First-principles data

Formula & Space group & Functional & Bulk modulus B0 [GPa] \\
\hline
CoCu₃ & No. 139 & EAM (force field) & 128 \\